Calculated properties

Crystal & Symmetry & System & Functional & Remark & Result \\
\hline
bare Mo(110) surface & - & reaction Hf(NMe2)4 → Hf(NMe2)3* + NMe2* (dissociative adsorption), 1.12 nm² slab cell & rev-vdW-DF2//r²SCAN+rVV10 & r2SCAN+rVV10 missed its lab check on barriers; a higher saddle may lie on the way; the saddle covers only a later part of the step & activation barrier relative to the adsorbed state 0.50 eV; transition state energy with respect to the isolated reactants -2.74 eV; ΔE‡_rev 0.63 eV \\
gaseous Ru(MeCp)H & - & name: hydrido(methylcyclopentadienyl)ruthenium & ωB97X-D3(BJ) & - & shortest center-to-ligand Ru-C distance 2.069 Å; longest center-to-ligand Ru–C distance 2.209 Å; central atom–ligand distance d(Ru–H) 1.661 Å; H-Ru-MeCp angle 132 degrees \\
mono-F-terminated Si(100)-(2×1) (one F bonded to each dimer atom) & - & etch step (*Si)2(*SiF)SiF + F2(g) → (*Si)2SiF2 + *SiF2 (F2 breaking the Si-Si dimer bond), lateral cell area of 1.18 nm² & RPBE//r²SCAN+rVV10 & not checked against measurements & reaction energy from the separated reactants to the product -7.25 eV \\
4H-SiC & P63mc & Pt on C's site, 4H polytype, quasi-cubic (k) C site, neutral, averaged over directions & PBEsol (partly with r²SCAN force constants) + T-matrix and Boltzmann transport & the same calculation in r2SCAN missed its lab check; rough, as it's largely extrapolated to long waves; from a small supercell, whose images affect the defect strongly & phononic thermal conductivity at room temperature with 1 × 10²¹ defects per cubic centimetre 28.0 W/m·K \\
bare Cu(111) & - & reaction Hf(NMe2)4 → C8H23HfN4* + H* (by C-H scission; Hf(NMe2)4 = tetrakis(dimethylamido)hafnium) at a full inhibitor layer of thiophene (bound by thiophene → C4H3S* + ½ H2; 4.7 per nm²), less one molecule per cell,, 1.48 nm² cell & optB88-vdW//r²SCAN+rVV10 & not checked against measurements; a product has no bond to the surface, and might desorb & E(adsorbed products) − E(separated reactants) -0.16 eV \\
bixbyite Y$_{2}$O$_{3}$(111) with 3.1 bridging OH nm⁻², after Cl substitution of 3.1 OH nm⁻² & - & reaction OH(surface) + 1/2 Cl2(g) → Cl(surface) + 1/2 O2(g) + 1/2 H2(g), lateral cell area of 1.94 nm² & r²SCAN+rVV10 & not checked against measurements & integral reaction energy at this coverage, averaged from zero coverage 0.79 eV \\
NH$_{2}$/NH-terminated amorphous Si$_{3}$N$_{4}$ (4.3 NH$_{2}$/nm², 4.3 NH/nm²) & - & reaction phenol → OPh* + H* (by O-H scission, opening one of the surface's Si-N bonds), lateral cell area: 1.16 nm² & r²SCAN+rVV10 & one patch of a glass that a learned potential made; the slab has a lower form & d$_{TS}$(H–N) of the bond formed in the reaction 1.02 Å; d$_{TS}$(O–Si) of the bond formed in the reaction 2.34 Å; d$_{TS}$(O–H) of the bond cleaved in the reaction 2.26 Å; d$_{TS}$(N–Si) of the bond cleaved in the reaction 1.92 Å; lower limit on the imaginary-mode wavenumber at the TS 134 cm⁻¹; zero-point energy of the transition state less that of the separated reactants 0.03 eV \\
Si-terminated tetragonal MoSi$_{2}$(112) with subsurface interstitial O & - & 1.2 O atoms/nm², lowest-energy site 2.15–4.3 Å below the surface & rev-vdW-DF2 & - & height of the oxygen atom over the uppermost atoms of the pristine surface -3.44 Å; O–Si nearest-neighbour distance 1.80 Å; O–Mo nearest-neighbour distance 2.03 Å; Bader net atomic charge Q(O) -1.57 e \\
an isolated pair of neutral Ag and Te atoms & - & lowest electronic state found, relative to the separate atoms & scalar-relativistic LDA & not checked against measurements & E$_{int}$ at R = 0.8 Å 675.4 eV; E$_{int}$ at R = 0.9 Å 427.7 eV; E$_{int}$ at R = 1 Å 273.4 eV; E$_{int}$ at R = 1.1 Å 173.6 eV; E$_{int}$ at R = 1.2 Å 109.9 eV; E$_{int}$ at R = 1.3 Å 69.70 eV \\
a-Ta$_{2}$O$_{5}$ (4.7 OH/nm²) & - & butylphosphonic acid adsorbed, lateral cell area: 1.27 nm² & ωB97M-V//r²SCAN+rVV10 & not checked against measurements; one patch of a glass that a learned potential made; the slab has a lower form & energy of molecular adsorption, with negative values meaning bound -2.26 eV \\
amorphous In-Ga oxide (In:Ga = 1:1) & - & Ga atom (bonded to 4 O; 2.68 Å from the defect) at an O vacancy holding one H (charge +1; as H on metal; the missing O was bonded to 1 In and 3 Ga; nearest metals Ga at 1.8 Å, In at 2.0 Å, Ga at 2.5 Å, Ga at 2.7 Å and Ga at 3.0 Å) & r2SCAN & not checked against measurements; a learned potential made the glass; without the cell's charged background, about 0.2 eV higher per unit of positive charge; with the core hole its sign may differ & initial-state Ga 1s binding energy relative to the average for gallium in the defect-free film 0.35 eV; initial-state gallium 1s core-electron binding energy minus that of the same atom without the defect 0.24 eV \\
amorphous 4:1:1 indium-gallium-zinc oxide & - & O atom (bonded to 3 In and 1 Zn; 3.21 Å from the defect) at interstitial H (charge -1; as H on metal; nearest metals In at 1.8 Å, In at 1.9 Å, Zn at 3.1 Å, In at 3.3 Å and Ga at 3.3 Å) & r2SCAN & such values missed their lab check; a learned potential made the glass; usually not the lowest form at this charge; the sign means little, as η is near 1 & ¹⁷O QCC (C_Q) -1.91 MHz; electric field gradient asymmetry parameter 0.94 \\
Al(C$_{2}$H$_{5}$)$_{3}$Cl* -> Al(C$_{2}$H$_{5}$)$_{3}$* + Cl* on γ-TiAl(110) with Al termination & - & - & rev-vdW-DF2 & this method missed its lab check; only an estimate, as no saddle converged & activation barrier relative to the adsorbed reactant 0.51 eV \\
CdTe & F-43m & P on Te's site at the coherent twin boundary on (111), a rotation twin, charge -1 & PBEsol on r²SCAN geometries & not checked against measurements & dopant segregation energy at the site closest to the fault plane, taken from the side of the polar fault with the lower dopant energy, negative values meaning segregation is favored 0.019 eV; dopant segregation energy at the most favorable site near the fault, taken from the side of the polar fault with the lower dopant energy, negative values meaning segregation is favored 0.009 eV \\
amorphous Al2O3 with 7.2 F per nm² & - & reaction MoF6 → MoF5* + F*, 1.11 nm² cell & optB88-vdW//r²SCAN+rVV10 & r2SCAN+rVV10 missed its lab check on barriers; one patch of a glass that a learned potential made; the slab has a lower form & TS energy relative to separated reactants -1.86 eV \\
hafnon (hafnium(IV) silicate) & - & H$_{\mathrm{i}}$ defect, charge +1, C1 symmetry, local vibrational mode: the highest of 4, mainly a stretch of O-H & r2SCAN & rough, as the stretch pulls hard on its neighbours & Δω$_{harm}$ (H→D at the defect) -866.5 cm⁻¹; ratio of harmonic wavenumbers before and after replacing the H atom in the defect with deuterium 1.373; harmonic isotopic shift on replacing ¹⁶O with ¹⁸O at a site 1.00 Å from the defect's H -10.4 cm⁻¹ \\